Simulation summary

[DFT-HSE06] Ti8C3N2 [C2/m]: computed energy band gap = 0.00 eV
[DFT-HSE06] LiCu2PSe4 [I-42m]: computed energy band gap = 1.87 eV
[DFT-HSE06] Gd8MnAl7O24 [P-1]: computed energy band gap = 3.11 eV
[an optimally tuned hybrid with spin-orbit coupling] NaInS2 [R-3m]: computed energy band gap = 3.25 eV; vs observed: band gap 2.3 eV
[DFT-HSE06] beta-lithium metatitanate [C2/c]: computed energy band gap = 4.74 eV
[an optimally tuned hybrid with spin-orbit coupling] CsTaI6 [C2/c]: computed energy band gap = 1.85 eV
[DFT-HSE06] Cu2HgSiSeS3 [Pmn2_1]: computed energy band gap = 1.50 eV
[DD-r2SCANH with spin-orbit coupling] AgCuGa2O4 [P-6m2]: computed energy band gap = 2.00 eV
[DFT-HSE06] carbon dioxide (CO2) [P4_2/mnm]: computed energy band gap = 8.30 eV
[an optimally tuned hybrid with spin-orbit coupling] SrO3 [Aea2]: computed energy band gap = 6.85 eV
[G0W0 with spin-orbit coupling] Sr15SnNb8O24N8 [Cm]: computed energy band gap = 1.78 eV
[PBE0] MnZr7(P2O7)8 [P-1]: computed energy band gap = 4.21 eV
[r2SCANh] Al35GeAs18P18 [Pm]: computed energy band gap = 0.00 eV
[r2SCANh] Sr15Ge17O48 [I4mm], without spin polarization: computed energy band gap = 1.82 eV
[r2SCANh] Mg3Te2Se [Cc]: computed energy band gap = 3.45 eV
[DD-r2SCANH with spin-orbit coupling] Ga2GeTe [I-42d]: computed energy band gap = 0.94 eV